Computed values

Within r2SCAN, Cs2AgAuTe2 (P-6m2, No. 187) (uniaxially strained by -1% along [0001]) is found to have an average strain perpendicular to the loading direction of 0.121 %.
silver aluminum diselenide (P3m1, No. 156) (uniaxially strained by +1% along [1-100]) was studied in HSE06, where its average strain perpendicular to the loading direction equals -0.267 %.